DFT results

Within r2SCAN and r2SCAN+rVV10, B1 SrTe is found to have an ion-clamped dielectric constant of 5.37, a lattice contribution to the static dielectric constant of 4.80, an optical index n of 2.32, a double refraction of 0.000, a sub-bandgap reflectance of 0.158 and a clamped-ion polarisability of 10.5 Å³ per formula unit. Experiment gives it a refractive index of 2.41 (at 589 nm). Within r2SCAN+U+rVV10 and HSE06, C6H12MnO14P2 in P-1 is found to have an ion-clamped dielectric constant of 2.53, a lattice contribution to the static dielectric constant of 2.38, an optical index n of 1.59, a double refraction of 0.185, a sub-bandgap reflectance of 0.052 and a clamped-ion polarisability of 26.1 Å³ per formula unit.